Calculated properties

Formula, Theory, Result
surface of HO–Si–CH2–Si–NH2 dimer units, r²SCAN ΔSCF with a full core hole, N 1s shift 0.56 eV; Si 2p shift of the right atom 1.02 eV
NC–Si–O–Si(NH)–Br dimer under +1.5% strain, "VASP (PBE, half hole)", N 1s shift -0.94 eV; Si 2p shift of the right atom 1.55 eV
H2N–Si–Si–CH3 surface dimer, "VASP (PBE, half hole)", N 1s shift 0.08 eV; Si 2p shift of the left atom 0.69 eV; Si 2p shift of the right atom 0.35 eV
sulfur-bridged silicon dimer terminated by NC– (left) and –F (right) at a strain of +2%, r²SCAN ΔSCF with a full core hole, N 1s shift -1.22 eV; Si 2p shift of the right atom 1.27 eV
H2N–Si–Si–H dimers at +1.5% strain, "Quantum ESPRESSO (PBE, equivalent core)", N 1s shift -0.10 eV; Si 2p shift of the left atom 0.64 eV; Si 2p shift of the right atom 0.19 eV
NC–Si–Si(CH2)–F dimers at +1.5% strain, "VASP (PBE, half hole)", N 1s shift -1.06 eV; Si 2p shift of the right atom 0.85 eV